At the DFT (PBEsol) level, a lone Co adatom on H/Si(111) with every first-layer Si atom bearing one H (surface reaction allowed) (remark: the same calculation in r2SCAN+rVV10 missed its lab check; an atom lies within the surface; it reacts with the surface, and a lower structure may well be missing) shows an adatom binding energy Eb, free-atom reference (positive = bound) of 4.63 eV.

According to rev-vdW-DF2, a single adatom of Ta on a one-layer-thick MoS₂ sheet (non-reacted adsorption configuration) (remark: the same calculation in r2SCAN+rVV10 missed its lab check; rests on an intact structure that is metastable against reacting with the surface) has an adatom binding energy Eb, free-atom reference (positive = bound) of 3.13 eV.

According to rev-vdW-DF2, a single Mo adatom on bare bixbyite In2O3(111) (including any reaction with the surface) (remark: the same calculation in r2SCAN+rVV10 missed its lab check; it reacts with the surface, and a lower structure may well be missing) has an adatom binding energy Eb, free-atom reference (positive = bound) of 6.28 eV.

At the r2SCAN+rVV10 level, a single W adatom on TiN(111) with 1 ML of O occupying the sites of the next N layer (non-reacted adsorption configuration) (remark: this method missed its lab check; an idealized termination) shows an adatom binding energy Eb, free-atom reference (positive = bound) of 3.87 eV.

According to r2SCAN+rVV10, a single Ir adatom on bare IrO2(110) (unreacted with the surface) (remark: this method missed its lab check; may include a change of the surface itself; the thin slab distorts) has an adatom binding energy Eb, free-atom reference (positive = bound) of 4.40 eV.

At the HSE06+D3(BJ)//r2SCAN+rVV10 level, a single Cu adatom on fluorinated α-Al2O3(0001), with 15.3 bridging F per nm² (unreacted with the surface) (remark: the same calculation in r2SCAN+rVV10 missed its lab check) shows an adatom binding energy Eb, free-atom reference (positive = bound) of 0.23 eV.

According to r2SCAN+rVV10, a single Re adatom on graphene (unreacted with the surface) (remark: this method missed its lab check) has an adatom binding energy Eb, free-atom reference (positive = bound) of 0.22 eV.

At the r2SCAN+rVV10 level, a tungsten adatom on titanium (0001) (non-reacted adsorption configuration) (remark: this method missed its lab check; the slab's magnetism may be an artefact) shows an adatom binding energy Eb, free-atom reference (positive = bound) of 5.48 eV.

At the r2SCAN+rVV10 level, a single Ti adatom on bare wurtzite ZnO(10-10) (surface reaction allowed) (remark: this method missed its lab check; it reacts with the surface, and a lower structure may well be missing) shows an adatom binding energy Eb, free-atom reference (positive = bound) of 6.69 eV.

At the r2SCAN+rVV10 level, an isolated Cu adatom on clean m-HfO₂(1̄11) (non-reacted adsorption configuration) (remark: this method missed its lab check) shows an adatom binding energy Eb, free-atom reference (positive = bound) of 1.67 eV.

At the r2SCAN+rVV10 level, a single Co adatom on α-cristobalite SiO2(101) with 4.9 F per nm² (non-reacted adsorption configuration) (remark: this method missed its lab check) shows an adatom binding energy Eb, free-atom reference (positive = bound) of 0.28 eV.

At the DFT (PBEsol) level, a single Sb adatom on Cu(111) (unreacted with the surface) (remark: the same calculation in r2SCAN+rVV10 missed its lab check) shows an adatom binding energy Eb, free-atom reference (positive = bound) of 3.50 eV.

At the DFT (PBEsol) level, an aluminum adatom on iridium (111) (non-reacted adsorption configuration) (remark: the same calculation in r2SCAN+rVV10 missed its lab check) shows an adatom binding energy Eb, free-atom reference (positive = bound) of 4.71 eV.

At the rev-vdW-DF2 level, a single Cu adatom on monolayer h-BN (non-reacted adsorption configuration) (remark: the same calculation in r2SCAN+rVV10 missed its lab check) shows an adatom binding energy Eb, free-atom reference (positive = bound) of 0.36 eV.

At the r2SCAN+rVV10 level, a single Co atom adsorbed on bare Ge(100) in the p(2×2) asymmetric-dimer reconstruction (surface reaction allowed) (remark: this method missed its lab check; an atom lies within the surface; it reacts with the surface, and a lower structure may well be missing) shows an adatom binding energy Eb, free-atom reference (positive = bound) of 3.41 eV.

According to r2SCAN+rVV10, Co/θ-TaN(0001) (single adatom, clean Ta-terminated surface) (non-reacted adsorption configuration) (remark: this method missed its lab check; the program warned about an electronic state; the slab's magnetism may be an artefact) has an adatom binding energy Eb, free-atom reference (positive = bound) of 4.79 eV.